Computed values

When CaNbO3 (calcium niobium oxide) (R3c, no. 161) is calculated with MACE-MPA-0 (machine-learned potential), the elastic stiffness constant C44 is 80.66 GPa, the ν_H is 0.332, the polycrystalline P-wave velocity is 7.479 km s⁻¹, the polycrystalline transverse sound velocity is 3.748 km s⁻¹ and the Debye characteristic temperature from elastic data is 534.7 K.
We ran PBEsol on the Pd-Zn compound PdZn2 (Fm-3m, no. 225) and found that its lowest optical phonon frequency at Γ (imaginary shown as negative) is 155.9 1/cm.
When NaLiH4O2BrI (Pm) (at 4 GPa) is calculated with HSE06, the theoretical electronic band gap is 5.25 eV.
When BaCa4Mg (P4/mmm) is calculated with WC, the average volume per atom is 40.2 Å³ per atom.
We ran HSEsol on Li2GeSSe2 (Imm2, no. 44) and found that its average volume per atom is 21.6 Å³ per atom.
When Pb5SnS5Te (P3m1) is calculated with TM, the E_f is -0.48 eV/atom.
When Li3H3ICl2Br3 (Cm) is calculated with PBEsol, the G_VRH is 4.66 GPa, the Hill-averaged Young's modulus is 12.30 GPa, the maximum zone-centre vibrational frequency of the computational cell is 2257 1/cm, the excess enthalpy over a mechanical mixture of Cm LiHClBr and Cm LiHIBr is 4.672 meV per atom, the ν_H is 0.319 and the polycrystalline P-wave velocity is 2.528 km s⁻¹.
When the Zr-Au-Zn compound ZrAu2Zn (P4/mmm, no. 123) is calculated with MACE-MPA-0 (machine-learned potential), the elastic stiffness constant C44 is 60.67 GPa and the ν_H is 0.366.